Simulation summary

formula  symmetry  theory  remark  longitudinal acoustic velocity (polycrystalline average) [km s⁻¹]  polycrystalline transverse sound velocity [km s⁻¹]  Debye temperature from elastic wave velocities [K]
NbRuP  F-43m  PET-OMat-S+D3(BJ) (machine-learned potential)  -  6.338  3.095  408.4
HfRuIrAl  F-43m  PET-OMat-S (machine-learned potential)  -  5.145  2.858  380.3
SrTiIrIn  F-43m  N12  doubtful: the cell is unstable against strain in DFT  3.624  1.262  159.1
HfVC  Fmmm  DFT-PBEsol  -  5.758  3.236  468.9
Rb2YScSe2S2  P2/m  DFT-PBEsol  -  4.438  2.585  286.1
GaAl3As2PSb  Pm  MACE-MPA-0 (machine-learned potential)  -  5.390  2.869  330.2
Mo6IrAl  Pm-3  DFT-PBEsol  -  6.317  3.375  455.1
K4CdAsP  R3m  DFT (LDA)  -  3.478  1.855  190.5
K2YO6Br  Fm-3m  BLYP  -  6.795  4.063  556.3
Cs2Au2Te5Se  C2  DFT-PBEsol  -  2.023  1.045  106.1
K2SrOsO6  Fm-3m  DFT-PBEsol  -  5.061  2.604  348.1
ZrAgSn  F-43m  PET-OMat-S (machine-learned potential)  -  4.192  2.038  239.5
Ta5NbRu2  I4/mmm  HISS  -  5.279  2.860  371.9
Mo6RhCu  Pm-3  MACE-MPA-0 (machine-learned potential)  -  6.236  2.891  391.2
IrPtCuAl  F-43m  MACE-MPA-0 (machine-learned potential)  -  4.535  1.974  277.7
Be3Zn3TeSe5  Cm  hybrid DFT (HSE06)  -  4.812  2.716  326.1